Simulation summary

Compound	Symmetry	Case	Method	Remark	ΔP_min, lowest principal value of the transition-state elastic dipole tensor less the orientational average of the ground-state one (P > 0 for expansion) [eV]	Second-largest eigenvalue of the migration dipole tensor P_sad − ⟨P_gs⟩, ground state averaged over its orientations, positive sign for dilation [eV]	Highest principal value of the activation elastic dipole tensor (saddle point minus orientation-averaged ground state, positive for expansion) [eV]
Si	-	Mo(i) diffusion, path: the lowest for long-range travel, charge 0	hybrid DFT (HSE06)	a change of spin could lower the barrier; the same calculation in r2SCAN missed its lab check	6.0	9.2	12.4
beta-SiC	-	migration of the N(Si)–V(Si) pair, path: the lowest for long-range travel, charge -1	DFT-PBEsol	a rival form or path lies close; not checked against measurements	-9.9	16.7	28.9
Cu	-	migration of the Zr(Cu)–V(Cu) pair, path: the lowest for long-range travel	DFT-PBEsol	this method missed its lab check	-1.8	2.4	7.0
θ-Al2O3	C2/m	W(i) diffusion, path: the lowest for long-range travel along one line, charge +2	DFT-PBEsol	a rival form or path lies close; the supercell may bias an open shell's anisotropy; not checked against measurements	-10.2	-7.7	9.6
Ge	-	He(i) diffusion, path: the lowest for long-range travel, charge 0	DFT (r2SCAN)	this method missed its lab check	-2.2	2.9	2.9
zircon (ZrSiO4)	-	Na(i) diffusion, path: the lowest for long-range travel along one line, charge +1	DFT-PBEsol	not checked against measurements	-1.6	1.1	2.1
Au	-	F(i) diffusion, path: the lowest for long-range travel	DFT-PBEsol	this method missed its lab check	-2.2	0.2	0.2
tetragonal GeO2	-	P(i) diffusion, path: the lowest for long-range travel, charge +3	DFT (r2SCAN)	not checked against measurements	-12.2	1.8	10.2
α-quartz SiO2	-	Zn(i) diffusion, path: the lowest for long-range travel along one line, charge 0	DFT-PBEsol	a rival form or path lies close; not checked against measurements	-2.1	0.8	4.0
In1 P1	-	migration of the Ga(In)–V(In) pair, path: the lowest for long-range travel, charge -3	hybrid DFT (HSE06)	the same calculation in r2SCAN missed its lab check	-3.7	-1.9	4.6
Ga1 N1	-	Ru(i) diffusion, path: the lowest for long-range travel within one plane, charge +2	DFT-PBEsol	a change of spin could lower the barrier; not checked against measurements	0.8	6.6	19.0
α-Ti	P63/mmc	migration of the Au(Ti)–V(Ti) pair, path: the lowest for long-range travel within one plane	DFT (r2SCAN)	a rival form or path lies close; the same calculation in PBEsol missed its lab check	-3.7	-2.9	7.6
Nb	-	migration of the Zn(Nb)–V(Nb) pair, path: the lowest for long-range travel	RPBE	an unconfirmed saddle; the same calculation in PBEsol missed its lab check	-1.2	3.9	3.9
CuAu-I ordered InGaAs2	P-4m2	Mn(i) diffusion, an ordered alloy, path: the lowest for long-range travel within one plane, charge +2	hybrid DFT (HSE06)	not checked against measurements	-0.3	1.2	2.8
cubic Y2O3	Ia-3	Al migration by the interstitial mechanism, path: the lowest for long-range travel, charge +3	DFT-PBEsol	not checked against measurements	-11.5	-1.5	1.0
Al	-	migration of the Zn(Al)–V(Al) pair, path: the lowest for long-range travel	DFT-PBEsol	a rival form or path lies close; this method missed its lab check	-0.4	0.5	4.2
zinc-blende GaAs	F-43m	P migration by the interstitial mechanism, path: the lowest for long-range travel, charge -1	hybrid DFT (HSE06)	the same calculation in r2SCAN missed its lab check	-7.0	3.7	5.2
bixbyite In2O3	Ia-3	Ag(i) diffusion, path: the lowest for long-range travel, charge +1	DFT (r2SCAN)	not checked against measurements	0.3	5.9	6.7
ferroelectric orthorhombic HfO2	-	Cu(i) diffusion, path: the lowest for long-range travel along one line, charge +1	DFT (r2SCAN)	not checked against measurements	-3.9	1.6	15.2
β-Si3N4	-	Be(i) diffusion, path: the lowest for long-range travel along one line, charge +2	DFT (r2SCAN)	a rival form or path lies close; not checked against measurements	-9.3	-8.7	0.1
Al1 N1	-	K(i) diffusion, path: the lowest for long-range travel within one plane, charge +1	DFT (r2SCAN)	depends on the cell's size; a rival form or path lies close; not checked against measurements	-5.3	11.5	13.1
Ru	-	migration of the Mg(Ru)–V(Ru) pair, path: the lowest for long-range travel	DFT (r2SCAN)	a rival form or path lies close; the same calculation in PBEsol missed its lab check	-1.1	-0.7	11.9
Mg1 O1	-	migration of the N(O)–V(O) pair, path: the lowest for long-range travel, charge +1	hybrid DFT (HSE06)	a rival form or path lies close; not checked against measurements	-7.5	-0.4	17.9
cubic Sc2O3	Ia-3	migration of the Cl(O)–V(O) pair, path: the lowest for long-range travel, charge +3	hybrid DFT (HSE06)	a rival form or path lies close; not checked against measurements	-2.7	-0.8	16.9
wurtzite BeO	P63mc	Cl migration by the interstitial mechanism, path: the lowest for long-range travel, charge -1	hybrid DFT (HSE06)	a rival form or path lies close; not checked against measurements	-7.0	-3.3	14.3
Mo	-	migration of the In(Mo)–V(Mo) pair, path: the lowest for long-range travel	DFT-PBEsol	this method missed its lab check	-3.6	0.4	4.0
rock-salt ZrN	Fm-3m	migration of the Ta(Zr)–V(Zr) pair, path: the lowest for long-range travel	RPBE	a rival form or path lies close; not checked against measurements	6.9	9.9	27.3
C	Fd-3m	Na migration by the interstitial mechanism, path: the lowest for long-range travel, charge +1	DFT-PBEsol	the same calculation in r2SCAN missed its lab check	-27.3	17.7	17.7
CaF2-type CoSi2	-	migration of the Au(Co)–V(Co) pair, path: the lowest for long-range travel	DFT-PBEsol	not checked against measurements	2.0	4.7	9.0
MnP-type NiSi	Pnma	migration of the Al(Ni)–V(Ni) pair, path: the lowest for long-range travel along one line	DFT (r2SCAN)	a rival form or path lies close; not checked against measurements	-0.3	7.7	16.3
rhombohedral perovskite LaAlO3	-	Na(i) diffusion, path: the lowest for long-range travel, charge +1	DFT-PBEsol	rough, as the host's stress is far from linear; not checked against measurements	-11.8	-4.9	23.1
Hf1 O4 Zr1	Pc	Ga(i) diffusion, an ordered alloy, path: the lowest for long-range travel along one line, charge +3	DFT-PBEsol	a rival form or path lies close; not checked against measurements	-13.1	-1.3	7.2